DFT results

Q: What does DFT (r2SCAN) give for Ca2Ir4AlSi3 (P-4m2) (remark: metallic, and in good metals electrons carry most of the heat)?
A: The bulk-to-shear modulus ratio is 2.64, the longitudinal wave velocity is 5.07 km/s, the shear-wave speed c_s is 2.55 km/s, the Debye-averaged speed of sound is 2.85 km/s, the θ_D is 331 K and the minimum lattice thermal conductivity is 0.86 W/m-K.

Q: What does DFT (r2SCAN) give for Hf2TiNiCu2Al3 (#38) (remark: metallic, and in good metals electrons carry most of the heat)?
A: The bulk-to-shear modulus ratio is 1.79, the longitudinal wave velocity is 5.61 km/s, the shear-wave speed c_s is 3.17 km/s, the Debye-averaged speed of sound is 3.53 km/s, the θ_D is 422 K and the minimum lattice thermal conductivity is 1.1 W/m-K.

Q: What does DFT (r2SCAN) give for VSb(SeO3)4 (P21/c)?
A: The bulk-to-shear modulus ratio is 1.47, the longitudinal wave velocity is 4.39 km/s, the shear-wave speed c_s is 2.62 km/s, the Debye-averaged speed of sound is 2.90 km/s, the θ_D is 353 K and the minimum lattice thermal conductivity is 0.90 W/m-K.

Q: What does r2SCAN+rVV10 give for Hf2ZrSe6 (#12)?
A: The bulk-to-shear modulus ratio is 1.86, the longitudinal wave velocity is 2.96 km/s, the shear-wave speed c_s is 1.65 km/s, the Debye-averaged speed of sound is 1.84 km/s, the θ_D is 185 K and the minimum lattice thermal conductivity is 0.40 W/m-K.

Q: What does DFT (r2SCAN) give for Pd3Pt5 (#123) (remark: metallic, and in good metals electrons carry most of the heat)?
A: The bulk-to-shear modulus ratio is 3.71, the longitudinal wave velocity is 4.22 km/s, the shear-wave speed c_s is 1.88 km/s, the Debye-averaged speed of sound is 2.12 km/s, the θ_D is 255 K and the minimum lattice thermal conductivity is 0.72 W/m-K.

Q: What does DFT (r2SCAN) give for BaCaNi4Ge2 (#187) (remark: metallic, and in good metals electrons carry most of the heat)?
A: The bulk-to-shear modulus ratio is 2.42, the longitudinal wave velocity is 4.48 km/s, the shear-wave speed c_s is 2.31 km/s, the Debye-averaged speed of sound is 2.59 km/s, the θ_D is 289 K and the minimum lattice thermal conductivity is 0.71 W/m-K.

Q: What does r2SCAN+rVV10 give for ZnMnTeSe (R3m)?
A: The bulk-to-shear modulus ratio is 2.74, the longitudinal wave velocity is 3.91 km/s, the shear-wave speed c_s is 1.94 km/s, the Debye-averaged speed of sound is 2.18 km/s, the θ_D is 217 K and the minimum lattice thermal conductivity is 0.49 W/m-K.

Q: What does DFT (r2SCAN) give for Rh3InSnSe2 (#166)?
A: The bulk-to-shear modulus ratio is 2.03, the longitudinal wave velocity is 4.55 km/s, the shear-wave speed c_s is 2.48 km/s, the Debye-averaged speed of sound is 2.77 km/s, the θ_D is 310 K and the minimum lattice thermal conductivity is 0.75 W/m-K.